Computed values

trigonal Co7 Cu5 in P3m1
functional: PBEsol+SOC
net magnetic moment μ: 0.91 μB per atom

L12 Fe3Ga in Pm-3m
functional: r²SCAN
net magnetic moment μ: 1.81 μB per atom

RbMoBr6 in R-3m
functional: PBEsol+SOC
net magnetic moment μ: 0.12 μB per atom

Sr2LaFe3O9 in P-3m1, -0.5% biaxial strain in the (0001) plane
functional: GGA-PBEsol
net magnetic moment μ: 0.64 μB per atom

hexagonal Co2 Cu3 Mo1 in P-6m2
functional: LDA
net magnetic moment μ: 0.52 μB per atom

rhombohedral Ag2 Co2 Cu3 in R3m, at 9 GPa
functional: GGA-PBEsol
net magnetic moment μ: 0.45 μB per atom

TiFeSi2 in Fm-3m
functional: GGA-PBEsol
net magnetic moment μ: 0.49 μB per atom

tetragonal Cl4 Fe1 Pd1 in I-4, spiral magnetic structure, 90° turn angle
functional: HSE06
net magnetic moment μ: 0.00 μB per atom